{"compound": "cubic K2CsSb", "system": "Sm incorporated on the K sublattice (Sm_K)", "method": "r2SCAN+rVV10 with HSE06 band edges", "remark": "further charges may be stable", "zero phonon line (hole capture at charge +1) [eV]": 1.24, "relaxation energy (hole capture at charge +1) [eV]": 0.30, "mean phonon energy (hole capture at charge +1) [meV]": 11, "lower bound on the Huang Rhys factor (hole capture at charge +1)": 27.4, "classical barrier to nonradiative capture (hole capture at charge +1) [eV]": 0.72, "emission peak if radiative (hole capture at charge +1) [eV]": 0.93}
{"compound": "zinc-blende BAs", "system": "Be_i diffusion, q = +2", "method": "r2SCAN", "remark": "this method missed its lab check", "migration barrier (in all three dimensions) [eV]": 1.22}
{"compound": "YMoC2", "space_group": "Pnma", "system": "neutral Mo vacancy, Mo-rich", "method": "r2SCAN", "unrelaxed formation energy [eV]": 6.72, "change of net moment [μB]": 0.0}
{"compound": "BaNaP3O9", "space_group": "P2_12_12_1", "system": "O monovacancy (V_O), at (0.18, 0.69, 0.13) on Wyckoff site 4a, growth optimized to form this defect", "method": "r2SCAN with HSE06 band edges", "remark": "further charges may be stable", "formation energy with Fermi level at valence band top (charge +2) [eV]": -4.07, "formation energy with Fermi level at valence band top (charge +1) [eV]": -1.03, "formation energy with Fermi level at valence band top (charge 0) [eV]": 1.16}
{"compound": "CuSO4", "space_group": "Pnma", "system": "(010) surface, ending in half a plane of Cu over O", "method": "r2SCAN", "outer atoms move out from slab middle (Cu) [Å]": -1.00}
{"compound": "VSeCl", "space_group": "C2/m", "method": "r2SCAN+rVV10", "layer net moment [μB per formula unit]": 2, "layer thickness between outermost nuclei [Å]": 3.19, "layer spacing in the crystal [Å]": 6.06, "shortest contact between layers [Å]": 3.71}
{"compound": "L12 Ni3Pt", "space_group": "Pm-3m", "system": "dilute Sr solute", "method": "r2SCAN", "remark": "it replaces Ni", "heat of solution at saturation [eV]": 4.71, "change of volume [Å³ per solute atom]": 17.4}
{"compound": "Y3O4Br", "space_group": "Cmcm", "system": "F on O's site, site 4c at 0 0.57 0.25", "method": "r2SCAN with HSE06 band edges", "remark": "further charges may be stable", "zero phonon line (hole capture at charge 0) [eV]": 5.21, "relaxation energy (hole capture at charge 0) [eV]": 1.24, "mean phonon energy (hole capture at charge 0) [meV]": 34, "lower bound on the Huang Rhys factor (hole capture at charge 0)": 36.7, "classical barrier to nonradiative capture (hole capture at charge 0) [eV]": 3.17, "emission peak if radiative (hole capture at charge 0) [eV]": 3.97}
{"compound": "La2O2Te(103) surface", "space_group": "I4/mmm", "system": "O-terminated, with La2Te beneath, from the bulk band edges", "method": "HSE06", "electron affinity [eV]": 1.6}
{"compound": "BaAgSeF", "space_group": "P4/nmm", "system": "(102) surface, ending in AgF over Se", "method": "r2SCAN", "outer atoms move out from slab middle (Ag) [Å]": -0.49, "outer atoms move out from slab middle (F) [Å]": -0.04}
{"compound": "cubic Y2O3", "space_group": "Ia-3", "system": "Ge-Ge pair (Ge_Y–Ge_Y)", "method": "r2SCAN", "lowest energy found relative to the nearest pair (charge +2, 5.31 Å apart) [eV]": 0.70, "lowest energy found relative to the nearest pair (charge +2, 5.35 Å apart) [eV]": 0.51}
{"compound": "Mg2BaSb2", "space_group": "P-3m1", "system": "Mg monovacancy (V_Mg)", "method": "r2SCAN+rVV10 with HSE06 band edges", "unpaired electrons (charge -1)": 1, "unpaired electrons (charge -2)": 0.00}
{"compound": "InMg2AgSe4(001) surface", "space_group": "Cm", "system": "Ag-terminated, with Se beneath, from the bulk band edges", "method": "HSE06", "electron affinity [eV]": 3.9}
{"compound": "CoLa2Si3(0001) surface", "space_group": "P6/mmm", "system": "CoSi3-terminated, with 2 La beneath and, on the other side, terminated by 2 La, with CoSi3 beneath", "method": "r2SCAN", "mean surface energy [J/m²]": 1.53, "mean tensile surface stress averaged over directions [N/m]": 0.5}
{"compound": "Ir5Sc2SiB2(311) surface", "space_group": "P4/mbm", "system": "B-terminated, with ScIr beneath", "method": "r2SCAN", "work function [eV]": 4.5}
{"compound": "zinc-blende MgSe", "space_group": "F-43m", "system": "hole trapped by its own lattice distortion", "method": "r2SCAN+rVV10", "trapping energy [eV]": 0.11, "level above valence band [eV]": 0.68, "distortion energy [eV]": 0.57}
{"compound": "YbSr2SbO6(001) surface", "space_group": "P2_1/c", "system": "O-terminated, with 2 Sr beneath, from the bulk band edges", "method": "r2SCAN", "ionization energy [eV]": 3.8}
{"compound": "Sr3SiO5(101) surface", "space_group": "I4/mcm", "system": "terminated by a half-occupied layer of O, with O and Sr beneath", "method": "r2SCAN", "calculated gap at face [eV]": 2.75}
{"compound": "BaGe2As2", "space_group": "P4_2mc", "system": "Sn incorporated on the As sublattice (Sn_As)", "method": "r2SCAN+rVV10 with HSE06 band edges", "unpaired electrons (charge 0)": 1, "unpaired electrons (charge -1)": 0.00}
{"compound": "AlSr3As3", "space_group": "Cmce", "system": "O incorporated on the As sublattice (O_As), 8f site at (0, 0.21, 0.4)", "method": "HSE06", "transition level above valence band (+1/-1) [eV]": 1.40, "transition level below conduction band (+1/-1) [eV]": 0.19}
{"compound": "Y-211 (CuY2BaO5)", "system": "(100) slab, YO2-terminated, with BaO beneath", "method": "r2SCAN", "filled surface states above valence top [eV]": 0.46, "tensile surface stress averaged over directions [N/m]": 0.0}
{"compound": "D019 PtCo3(10-11) surface", "system": "terminated by 2 Co, with CoPt beneath", "method": "r2SCAN", "outer atoms move out from slab middle (Co) [Å]": -0.17}
{"compound": "PtMnCl6", "space_group": "C2", "method": "r2SCAN+U+rVV10", "exfoliation energy [meV/Å²]": 12.5, "exfoliation energy [meV/atom]": 52, "layer ionisation energy [eV]": 7.31}
{"compound": "Ca2PO3N(001) surface", "space_group": "Pnma", "system": "Ca-terminated, with 2 O beneath, from the bulk band edges", "method": "HSE06", "ionization energy [eV]": 4.4}
{"compound": "Ta5TiC3(110) surface", "space_group": "C2/m", "system": "Ta-terminated, with Ta, 2 C, Ta, Ta and Ti beneath", "method": "r2SCAN", "outer atoms move out from slab middle (Ta) [Å]": -0.17}
{"compound": "BiInPd2Hf2(101) surface", "space_group": "I-42d", "system": "Pd-terminated, with HfBi, Pd and HfIn beneath, from the bulk band edges", "method": "HSE06", "electron affinity [eV]": 3.6}
{"compound": "baddeleyite-type HfO2", "system": "Ba-Ti pair (Ba_Hf–Ti_Hf)", "method": "r2SCAN", "transition level above valence band (-2/-3) [eV]": 4.02}
{"compound": "cerussite (PbCO3)", "system": "N incorporated on the O sublattice (N_O), Wyckoff position 4c at (0.1, 0.25, 0.59)", "method": "r2SCAN with HSE06 band edges", "zero phonon line (electron capture at charge 0) [eV]": 2.83, "relaxation energy (electron capture at charge 0) [eV]": 1.42, "mean phonon energy (electron capture at charge 0) [meV]": 64, "classical barrier to nonradiative capture (electron capture at charge 0) [eV]": 0.35, "emission peak if radiative (electron capture at charge 0) [eV]": 1.41, "emission width at 300 K (electron capture at charge 0) [eV]": 0.77}
{"compound": "anatase (TiO2)", "system": "N incorporated on the O sublattice (N_O)", "method": "HSE06", "remark": "the host may rearrange around N_O(+7); N_O(+7) may not be converged; shallow levels aren't counted", "highest stable charge [e]": 7}
{"compound": "SnZnCu2Se3S", "space_group": "P1", "system": "Al incorporated on the Zn sublattice (Al_Zn)", "method": "DD-RSH-CAM", "transition level above valence band (+1/0) [eV]": 1.21, "transition level below conduction band (+1/0) [eV]": 0.00}
{"compound": "Ba3Cr2S6", "space_group": "R-3c", "system": "(11-20) surface, ending in 2 Ba over 2 S", "method": "r2SCAN", "moment within spheres of topmost atoms (Cr) [μB]": 2.75}
{"compound": "KCaN3H6(001) surface", "space_group": "P2_1/c", "system": "H-terminated, with NH (out of NH3), 2 H (out of NH3), N and K beneath, from the bulk band edges", "method": "r2SCAN", "electron affinity [eV]": 1.6}